Simulation summary

Compound & Space group & Case & Theory & Result \\
\hline
CuNi5Te8 & I-4m2 & neutral N interstitial, 28-atom cell, from the pure elements & DFT (PBEsol) & E_f 2.6 eV \\
La4 S5 Se3 & P1 & - & DFT (r2SCAN) & theoretical E_g 0.6 eV \\
Sr2PtZn & P21/m & (100) surface, 5.8 Å film & HISS & electron work function 3.0 eV \\
Ca₂MgPt₇P₃ (calcium magnesium platinum phosphide) & I4̄m2 & - & MS-B86bl & near-Fermi-level density of states (DOS, window half-width ≈ 0.4 eV) 0.318 states/eV per atom \\
δ′-dititanium nitride & I4₁/amd & fluorine incorporated on the nitrogen sublattice, 1/10 substitution & DFT (r2SCAN) & a 4.145 Å; lattice parameter c 8.815 Å; ⟨d⟩ from the doped site to its 6 NNs 2.156 Å; ΔV_atom/V_atom 0.362 % \\
V₈GaC₄ (vanadium gallium carbide) & P1̄ & neutral vanadium vacancy (site 1 of 4), 26-atom cell, μ_i = μ_i(pure element) & DFT (PBEsol) & E_f 3.9 eV \\
Mg₂Cd₃S₅ (magnesium cadmium sulfide) & R3̄m & (112̄0) surface plane, d_slab = 5.6 Å & DFT (r2SCAN) & average nearest-neighbour interatomic distance 2.594 Å; film thickness measured between the outermost atomic centers 3.816 Å; shortest interatomic distance 2.457 Å \\
Br2 Cl2 Cu1 Rb2 & Cmce & (001) surface plane, d_slab = 3.6 Å & hybrid DFT (HSE06) & largest on-site spin moment 0.574 μB \\